DFT results

According to r2SCAN0, beta-tripotassium hexafluoroaluminate (I4/m) has an enthalpy of formation of -3.51 eV/atom. In the lab, K3AlF6 (I41/a) shows a formation enthalpy of -795 kcal/mol (298 K). According to DFT (LDA), BiMnO3 (C2/c) has an enthalpy of formation of -1.62 eV/atom.